Calculated properties

formula; space group; theory; result
In2Pd7Ca3; #166; DFT (r2SCAN); "n(Pd 4d) per atom summed over filled states 9.5; centre of gravity of the occupied Pd 4d states with respect to the Fermi energy -2.81 eV; n(In 5s) per atom summed over filled states 1.2; centre of gravity of the occupied In 5s states with respect to the Fermi energy -6.05 eV; n(In 5p) per atom summed over filled states 2.2; centre of gravity of the occupied In 5p states with respect to the Fermi energy -3.37 eV"
C16H12N4O4Zn; #15; r2SCAN+rVV10; "n(N 2p) per atom summed over filled states 3.5; occupied N 2p band center relative to the valence band maximum -5.38 eV; n(H 1s) per atom summed over filled states 0.7; occupied H 1s band center relative to the valence band maximum -6.27 eV"
UYbPo4; #44; r2SCAN+rVV10; "n(Yb 5d) per atom summed over filled states 1.8; centre of gravity of the occupied Yb 5d states with respect to the Fermi energy -3.90 eV; n(Yb 4f) per atom summed over filled states 13.6; centre of gravity of the occupied Yb 4f states with respect to the Fermi energy -0.78 eV; n(U 6d) per atom summed over filled states 2.5; centre of gravity of the occupied U 6d states with respect to the Fermi energy -2.81 eV"
Mg3PdGa3Si2; P-62m; DFT (r2SCAN); "n(Pd 4d) per atom summed over filled states 9.3; centre of gravity of the occupied Pd 4d states with respect to the Fermi energy -3.95 eV; n(Ga 4s) per atom summed over filled states 1.2; centre of gravity of the occupied Ga 4s states with respect to the Fermi energy -6.83 eV; n(Ga 4p) per atom summed over filled states 2.5; centre of gravity of the occupied Ga 4p states with respect to the Fermi energy -3.98 eV"
Ta3Zn4; I4/mmm; DFT (r2SCAN); "n(Ta 5d) per atom summed over filled states 4.4; centre of gravity of the occupied Ta 5d states with respect to the Fermi energy -2.20 eV; n(Zn 3d) per atom summed over filled states 9.9; centre of gravity of the occupied Zn 3d states with respect to the Fermi energy -7.83 eV"
Ga2Cu2YLa2; #166; DFT (r2SCAN); "n(Cu 3d) per atom summed over filled states 9.7; centre of gravity of the occupied Cu 3d states with respect to the Fermi energy -3.11 eV; n(Ga 4s) per atom summed over filled states 1.2; centre of gravity of the occupied Ga 4s states with respect to the Fermi energy -6.38 eV; n(Ga 4p) per atom summed over filled states 2.5; centre of gravity of the occupied Ga 4p states with respect to the Fermi energy -1.96 eV"
Nb3CSb; #63; DFT (r2SCAN); "n(Sb 5p) per atom summed over filled states 3.4; centre of gravity of the occupied Sb 5p states with respect to the Fermi energy -4.28 eV"
HfCuGe; P63/mmc; DFT (r2SCAN); "n(Hf 5d) per atom summed over filled states 3.3; centre of gravity of the occupied Hf 5d states with respect to the Fermi energy -2.80 eV; n(Cu 3d) per atom summed over filled states 9.7; centre of gravity of the occupied Cu 3d states with respect to the Fermi energy -3.92 eV; n(Ge 4s) per atom summed over filled states 1.3; centre of gravity of the occupied Ge 4s states with respect to the Fermi energy -9.87 eV"